DFT results

[HSE06] RbBa2Mg2F9 (space group R3m): calculated band-gap energy = 9.47 eV
[r²SCAN] CoMnScP2 (space group I-4m2, no. 119): EFG Vzz (P) = 4.40 ×10²¹ V/m², phosphorus electric field gradient (EFG) asymmetry parameter = 0.65
[r2SCAN+rVV10] RhLa2Se (space group R-3m, no. 166): EFG Vzz (Se) = 1.50 ×10²¹ V/m², selenium electric field gradient (EFG) asymmetry parameter = 0.00
[r2SCAN + spin-orbit coupling] GaScNa2Cs4F12 (space group R-3m, no. 166): valence-band spin-splitting energy = 0.00 meV, spin-splitting parameter α of the valence band = 0.00 eV Å, conduction-band spin splitting = 0.00 meV, coefficient α of the linear-in-k spin splitting in the conduction band = 0.00 eV Å
[r²SCAN] ZrCuTlSe2S (space group Cmcm, no. 63): shear modulus μ = 27.8 GPa, Young's modulus (Y) = 69.0 GPa, Poisson's ratio σ = 0.24, crystallographic density Dx = 6.60 g cm⁻³, bulk modulus (K) = 41.5 GPa, elastic anisotropy index Aᵁ = 0.93
[r²SCAN] CoLa2Si2 (space group C2/m, no. 12): DOS(EF) = 0.51 per eV per atom
[HSE06] In8PtO8 (space group Fm-3m, no. 225): calculated band-gap energy = 1.76 eV
[r²SCAN] Ti2PaBa3O9 (space group P-3m1, no. 164): DOS at EF with SOC = 0.24 per eV per atom